Simulation summary

At the DFT (PBEsol) level, ZrTiO4 (space group Cm) (biaxially strained by +1% in the (001) plane) shows a m_e* of 1.36 m0.
At the DFT-LDA level, Sn2CGe (space group P3m1) shows an elastic constant C13 of 44.05 GPa, an elastic constant C33 of 184.6 GPa, an elastic constant C44 of 39.17 GPa, a Poisson's ratio (Hill) of 0.277, a Vickers hardness H_V from an empirical formula of 6.358 GPa and a speed of sound (longitudinal, polycrystalline) of 4.607 km s⁻¹.
At the DFT (PBE) level, Hf4SSe5Te2 (space group P3m1) (remark: doubtful: it includes the strain energy of another functional's geometry) shows an E_f of -1.28 eV/atom.
At the HSE06@PBE level, Rb3Cl2Br (space group P-6m2) (+2.4% strain applied along the [0001] axis) shows a calculated band gap of 5.24 eV.
According to DFT (PBE), CdHgZnTe3 (space group Cc) has a crystallographic density D_x of 6.237 g cm⁻³, a mean distance to the closest neighbouring atom of 2.737 Å, an a of 7.929 Å, a lattice constant b of 13.70 Å, a cell length c of 7.931 Å and an angle β between the conventional lattice vectors a and c of 109.8 deg.
At the r2SCAN meta-GGA level, WMo2N3 (space group C2/m) shows a volume of 10.0 Å3/atom.
At the r2SCAN meta-GGA level, rock-salt GeC (space group Fm-3m) shows a D(E) averaged from about 0.2 eV below to about 0.2 eV above E_F of 0.395 states/eV per atom and an average band velocity magnitude at E_F of 7.152 10⁵ m/s.
At the HSE06 hybrid DFT level, TiSi2O6 (space group C222) (at 12 GPa) shows a calculated lowest direct bandgap of 6.241 eV.
At the PBE+D3 level, Ag5CuSn2 (space group Pm) (-3.6% strain applied along the [001] axis) shows a volume of 17.9 Å3/atom.
According to DFT (PBEsol), SnPbGe2 (space group P-4m2) (-3% strain applied along the [001] axis) has a strain energy of 4.112 meV/atom and an applied uniaxial stress (σ > 0 for tension) of -1.345 GPa.
At the DFT (PBE) level, NiRu2Zn (space group P4/mmm) shows a calculated band gap of 0.00 eV.
At the r2SCAN meta-GGA level, KNiBO3 (space group P2_12_12_1) shows a largest single-site spin moment (m_max) of 1.640 Bohr magnetons.
According to DFT-LDA, CsRbAgAuCl6 (space group F-43m) has a D(E) averaged from about 0.2 eV below to about 0.2 eV above E_F of 0.235 states/eV per atom.
According to LAK, a sheet of GeSe (+0.8% uniaxial strain in its plane, at right angles to a shortest lattice vector) (remark: doubtful) has a hole effective mass (harmonic mean over directions) of 1.693 m0.
According to PET-MAD-S 1.6 (machine-learned potential), SnSi4C5 (space group R3m) (at 6 GPa) has a lowest zone-centre optic mode frequency (negative when imaginary) of 100.8 1/cm.
At the DFT (PBEsol) level, CdSnO3 (space group R32) (+2.25% uniaxial strain along [1-100], other dimensions held) (remark: doubtful) shows a hole effective mass (harmonic mean over directions) of 1.740 m0.
According to PBEsol+U, MgCdCr4Se8 (space group F-43m) (spins alternating (001) planes) has a net magnetic moment μ of 0.00 μB/atom.
According to MACE-MPA-0 (machine-learned potential), NiTi (space group R-3m) has a ΔE relative to the CsCl-type structure of 225.0 meV/atom.
According to HSEsol, Li2ThN2 (space group P-3) (under an applied pressure of 9 GPa) has a calculated band gap of 3.15 eV.
At the DFT (PBE) level, ZrSiS (space group P4/nmm) (+0.8% strain applied along the [100] axis) shows a cell length c of 8.149 Å, a crystallographic density D_x of 4.864 g cm⁻³, a mean distance to the closest neighbouring atom of 2.621 Å, a shortest Si–neighbor distance in the first coordination shell of 2.518 Å, a distance from Si to its farthest first-shell neighbor of 2.825 Å and an average lateral strain of -0.203 %. Experiment gives unstrained ZrSiS (PbFCl type, P4/nmm) a = 3.55, c = 8.07 Å (X-ray diffraction). Experiment gives unstrained ZrSiS (tetragonal, P4/nmm) a density of 4.91 g/cm³ (directly measured density).
According to DFT (PBE), Mg3La (space group Fm-3m) has an E_f of -0.14 eV/atom. Measurements on Mg3La (Fm-3m) find a formation enthalpy of -12.9 kcal/mol (298 K).
According to DFT-LDA, NbMoS4 (space group P-6m2) (-1% strain applied along the [11-20] axis) has a D(E) averaged from about 0.2 eV below to about 0.2 eV above E_F of 0.429 states/eV per atom.
According to HSE06@PBE, Ga5InP2As4 (space group R3) has a calculated band gap of 1.20 eV.
At the RPBE+D3 level, AgCuGa2Se4 (space group I-4) (biaxially strained by +1% in the (001) plane) shows a calculated lowest direct bandgap of 0.225 eV.